First-principles data

Calculations on Fᵢ migration in hexagonal zirconium diboride (P6/mmm) (at the highest saddle for diffusion within the (001) plane, F next to 2 B) with r2SCAN yield a shortest F-B distance of 1.51 Å, a distance of F from the nearest ideal B site of 1.16 Å and a length of F's hop of 1.43 Å.